Computed values

At the DFT (r2SCAN) level, Pd4Pt3Zn [C2/m] shows a PDOS(E$_{F}$) of palladium 4d orbitals per eV per atom of Pd of 1.27, a PDOS(E$_{F}$) of platinum 5d orbitals per eV per atom of Pt of 1.62 and a PDOS(E$_{F}$) of zinc 3d orbitals per eV per atom of Zn of 0.015.